[LDA] monolayer AgBiP2S6 in the CuInP2S6 structure, relaxed from polar initial geometry, dipole pointing upward (remark: the same calculation in r2SCAN+rVV10 missed its lab check): mobile cation height relative to the layer center, up positive = 0.610 Å